Simulation summary

Calculations on Zn substituting for Hf near the a-HfO2/a-InGa3Zn2O8 interface (distance to interface 2 = 5.6 Å, in a-HfO2, O coordination number 7) with TASK (remark: one site in one model; a metastable level in HSE06; the glass itself may hold the carrier; involves a charge at which the stack's own anions bond to each other; not converged with the cell's size; the same calculation in HSE06 missed its lab check) yield a (+2/+1) charge transition level above the VBM of amorphous InGa3Zn2O8 of 0.09 eV.

Calculations on In_i point defect near the interface of a-Al2O3 on a-InGa3Zn2O8 (depth 1.7 Å in amorphous InGa3Zn2O8 measured from interface 1, bonds to 5 O in the +3 charge state and to 3 O and 1 Zn in the +1 state) with TASK (remark: one site in one model; a metastable level in HSE06; includes a wider rearrangement of the stack; not converged with the cell's size; the same calculation in HSE06 missed its lab check) yield a (+2/+1) charge transition level above the VBM of amorphous InGa3Zn2O8 of 1.48 eV.